First-principles data

Task: estimate the r²SCAN result for a (11-20) slab of rhombohedral ordered TiPtGe0.5Si0.5 in R3m (10.4 Å slab).
Answer: ionisation energy 4.3 eV

Q: What does CHGNet 0.3.0 (machine-learned potential) give for rhombohedral Zn3NiTiSiO8 in R3m?
A: The atomic volume is 11 Å^3/atom.

Q: What does GGA-PBEsol give for the point defect Ti(W) (site 1 of 7) in monoclinic TaW7N8 in Pm (1 out of 14)?
A: The energy of substitution is -4.1 eV.

Q: What does GGA-PBE give for the (0001) surface of Fe3Sn in P63/mmc (6.4 Å film) (remark: doubtful: it includes the strain energy of another functional's geometry)?
A: The surface energy per unit area is 1.3 J/m^2.

Task: estimate the LAK result for the point defect N(O) (site 9 of 10) in monoclinic Ta2NbVO10 in Pm (with 10% nitrogen).
Answer: calculated gap between the highest occupied and lowest unoccupied levels 0.692 eV

Task: estimate the DFT-LDA result for a (10-10) slab of hcp elemental lead in P6_3/mmc (17.9 Å slab).
Answer: E_vac − E_F 3.8 eV
In experiments on Pb (phase not stated), the work function is 4.25 eV (measured in UHV).

Task: estimate the rev-vdW-DF2 result for the point defect Va(Mo)^{×} (site 4 of 4) in trigonal ordered MoS1.25Se0.25Te0.5 in P3m1 (periodic cell with 36 atoms) (remark: doubtful).
Answer: total spin moment m_s of the cell 0.395 μB and largest local magnetic moment (spin contribution) 0.076 μB

Task: estimate the GGA-PBE result for a (110) slab of cubic MgSc2Al in Fm-3m (4.9 Å slab).
Answer: density of states N(E) averaged over approximately E_F ± 0.2 eV 1.484 states/eV per atom

Task: estimate the optB88-vdW result for the point defect Va(Hf)^{×} (site 2 of 2) in trigonal ordered Hf0.5Zr0.125Ti0.375S2 in P-3m1 (periodic cell with 24 atoms) (remark: doubtful).
Answer: total spin moment m_s of the cell 2.024 μB and largest local magnetic moment (spin contribution) 0.305 μB

Q: What does GGA-PBEsol give for the (10-10) surface of BiPd in P63/mmc (7.4 Å film)?
A: The surface energy per unit area is 0.8 J/m^2.

Task: estimate the LDA (VWN) result for a (100) slab of orthorhombic titanium monosilicide in Cmmm (5.5 Å slab) (remark: doubtful: it includes the strain energy of another functional's geometry).
Answer: surface energy per unit area 2.1 J/m^2

Q: What does GGA-PBEsol give for trigonal Hf3W3Al2C4 in P3m1?
A: The density of states N(E) averaged over approximately E_F ± 0.4 eV is 0.373 states/eV per atom.